DFT-r2SCAN gives a (112̄0) slab of rhombohedral RbPbNb₃WO₁₂ (#160) a surface energy of 0.67 J/m².

r2SCAN+rVV10 predicts that a (211̄) slab of monoclinic Bi₂O₅ (#15) has a surface energy of 0.65 J/m².

DFT-r2SCAN predicts that a (011) slab of orthorhombic HfWRe₂N₆ (#20) has a surface energy of 2.42 J/m².

DFT-r2SCAN predicts that the (001) surface of Zn2SnP2Te (I-4m2) (remark: may be polar) has a surface energy of 1.44 J/m².

r2SCAN+rVV10 predicts that a (010) slab of orthorhombic Ba₃Bi₂O (#55) has a surface energy of 0.55 J/m².

DFT-r2SCAN predicts that the (10-1) surface of AlBO3 (P21/c) has a surface energy of 1.36 J/m².

DFT-r2SCAN gives the (10-14) surface of Si3C2N6 (R-3c) a surface energy of 0.48 J/m².

r2SCAN+rVV10 gives a (201) slab of tetragonal Ta₂Fe₂SnTe (#115) (no spin) (remark: may be polar) a surface energy of 2.51 J/m².

r2SCAN+rVV10 predicts that a (001) slab of tetragonal V₅SbO₁₅ (#85) has a surface energy of 0.30 J/m².

DFT-r2SCAN predicts that a (100) slab of monoclinic BaZnI₄ (#14) has a surface energy of 0.08 J/m².

DFT-r2SCAN gives a (100) slab of orthorhombic NaTaO₃ (#62) a surface energy of 1.32 J/m².

DFT-r2SCAN predicts that a (123̄8) slab of rhombohedral Mn₂Co₄AlSn (#166) has a surface energy of 2.21 J/m².

DFT-r2SCAN gives a (201) slab of tetragonal Hf₂TcB₂ (#127) a surface energy of 2.99 J/m².

DFT-r2SCAN gives a (100) slab of orthorhombic CuAlS₂ (#33) a surface energy of 0.64 J/m².

DFT-r2SCAN gives a (021) slab of monoclinic LuNiC₂ (#8) (no spin) a surface energy of 1.63 J/m².

DFT-r2SCAN predicts that a (110) slab of tetragonal TiNiCu₂ (#139) (no spin) has a surface energy of 2.19 J/m².